DFT results

When a Pca2_1 ZrO2 (101) slab in vacuum (8 cation layers) (polar axis c, with 4 H2O taken up on each face and 1 × (H⁺ taken off on the positive face and H⁺ added on the negative face) per 37 Å² cell) is calculated with LDA on r²SCAN+rVV10 geometries (remark: not checked against measurements), the specific surface energy (mean of both faces, relative to the crystal and free H2O at 0 K) is -1.02 J/m², the excess energy over the bulk monoclinic (P21/c) polymorph and free H2O molecules at 0 K is -255.9 meV per cation, the total energy of the corresponding bulk phase relative to the bulk m-phase (P21/c) is 40.1 meV per cation and the change in total energy per cell when the adsorbate-free film takes up H2O (negative if stabilizing) is -14.099 eV.

When a nonpolar o-phase (Pbcn) HfO2 (100) film with 6 layers of metal ions and vacuum on both sides (indexed on a 4.9 × 5.7 × 5.2 Å cell, bare) is calculated with r²SCAN on r²SCAN+rVV10 geometries (remark: not checked against measurements), the specific surface energy (mean of both faces) is 2.12 J/m², the excess energy over the monoclinic bulk crystal (space group P21/c) is 746.6 meV per cation, the total energy of the corresponding bulk phase relative to the bulk m-phase (P21/c) is 92.7 meV per cation and the vacuum-level difference ΔE_vac between the two sides (absolute value) is 0.00 eV.

When a T-phase (P42/nmc) Hf0.5Zr0.5O2 (112) film with 8 layers of metal ions and vacuum on both sides (indexed on a 3.6 × 3.6 × 5.2 Å cell, Hf and Zr in alternate planes, 2×1 cell, bare) is calculated with r²SCAN+rVV10 (remark: not checked against measurements; it may have no barrier to the lower form; only metastable), the specific surface energy (mean of both faces) is 1.98 J/m², the excess energy over the monoclinic bulk crystal (space group P21/c) is 662.1 meV per cation, the energy relative to the most stable structure found for this film is 60 meV per cation and the vacuum-level difference ΔE_vac between the two sides (absolute value) is 0.00 eV.